Simulation summary

HfPt3Se8 (space group C2/m, No. 12), 2D slab, 2 layers
functional: HSE12s+SOC
remark: doubtful: this k-mesh is coarse for a metal
valence band maximum below the vacuum level: 5.7 eV

Ag4AlAuCu3 (space group Cm, No. 8)
functional: r2SCAN
mean bond length at the Au site for 12-fold coordination: 2.795 Å
mean bond length at the Cu site for 12-fold coordination: 2.770 Å

CGe7Si8 (space group Pmm2, No. 25), Vac_{Ge}^{0} (site 3 of 5), 32-atom cell, from the pure elements
functional: HSE06
remark: doubtful: it includes the strain energy of another functional's geometry
formation enthalpy: 3.2 eV

CaSiZn(11-20) surface (space group P63/mmc, No. 194), 8.4 Å film
functional: LDA
valence band maximum below the vacuum level: 3.4 eV

FeZn2 (space group Cmcm), (001) surface, 4.2 Å film
functional: r2SCAN
remark: doubtful
DOS near EF (about ±0.2 eV): 0.591 states/eV per atom

MoPd2 (space group Cmcm, No. 63)
functional: HSE06
remark: doubtful: it includes the strain energy of another functional's geometry
enthalpy of formation: -0.1 eV per atom

dinickel boride (space group I4/mcm, No. 140), Rh_{Ni}, 1 in 16
functional: HSE06
DOS near EF (about ±0.4 eV): 0.381 states/eV per atom

PtAg3 (space group Pm-3m), Sb substituting for Pt, 1 in 8
functional: PET-MAD-S 1.6 (machine-learned potential)
ΔE_sub: 0.1 eV

Ba2CaMoO6 (space group C2/m), (010) surface, 5.9 Å film
functional: PBEsol
mean nearest-neighbour distance: 2.085 Å
height difference between the highest and lowest nuclei in the film: 5.060 Å
minimum distance between any two atoms: 1.781 Å

As2In5N3 (space group R-3m, No. 166)
functional: PET-OMat-S (machine-learned potential)
bulk elastic modulus: 96 GPa

CoNi2Te2 (space group Ibam), (010) surface, 20.7 Å film
functional: PBEsol
DOS near EF (about ±0.2 eV): 0.676 states/eV per atom

Cd2S2SeTe3Zn4 (space group Cm, No. 8)
functional: PET-MAD-S 1.6 (machine-learned potential)
average volume per atom: 26 Å³/atom

Lu4O2S2Te3 (space group C2, No. 5)
functional: HSE06
calculated bandgap energy: 1.7 eV

CoPt3 (space group Pm-3m, No. 221), Ni_{Pt}, 1 in 24
functional: r2SCAN
remark: doubtful
total spin moment per cell: 24.86 Bohr magnetons

Al4InIr5(101) surface (space group P4/mmm, No. 123), 8.8 Å film
functional: BLYP
remark: doubtful: it includes the strain energy of another functional's geometry
surface energy σ: 1.9 J m-2

LiNaTe (space group P-62m, No. 189), Bi_{Te} (next to 6 Li and 3 Na), 1 in 9
functional: r2SCAN
total spin moment per cell: 1 Bohr magnetons
maximum atom-resolved spin moment: 0.355 Bohr magnetons

B6Nb2Y, thin film exposing the (10-10) face, about 14 Å thick ({11-20} on the underlying hexagonal axes), with Ta for the outermost Nb
functional: HISS
calculated bandgap energy: 0.0 eV

Pd5V2(001) surface (space group C2/c, No. 15), 3.5 Å film
functional: TASK
magnetic moment per atom: 0.8 μB per atom

Co8IrRhRu4 (space group Pm, No. 6)
functional: r2SCAN
remark: doubtful: it includes the strain energy of another functional's geometry
mixing enthalpy with respect to R3m Ru2IrCo4 and R3m Ru2RhCo4: -1.828 meV atom⁻¹

pyrite-type iron ditelluride(001) surface, 15.4 Å film
functional: LDA
DOS near EF (about ±0.2 eV): 0.548 states/eV per atom

HfZrSe3Te (space group P-3m1), neutral Se vacancy (site 1 of 3), 36-atom cell, from the pure elements
functional: r²SCAN+D3(BJ)
formation enthalpy: 4.1 eV

La4AsTe3 (space group R-3m), (10-10) surface, 5.1 Å film
functional: HSE06
remark: doubtful: it includes the strain energy of another functional's geometry
surface energy σ: 0.7 J m-2

MoPRh (space group Pnma, No. 62), Vac_{Rh}^{0}, 24-atom cell
functional: HSE06
DOS near EF (about ±0.4 eV): 0.331 states/eV per atom

AlB2-type TiB2 (space group P6/mmm)
functional: vdW-DF
DOS near EF (about ±0.4 eV): 0.149 states/eV per atom